Computed values

According to rev-vdW-DF2, the cyclo-C(O)CCCHCHCH adsorption structure on Ir(100) has a shortest interfacial O–Ir bond, adsorbate O to surface Ir of 2.13 angstrom, a shortest interfacial C–Ir bond, adsorbate C to surface Ir of 2.00 angstrom, a length of the O–C bond in the adsorbed state of 1.34 angstrom and a longest C-C bond length in the adsorbate of 1.47 angstrom.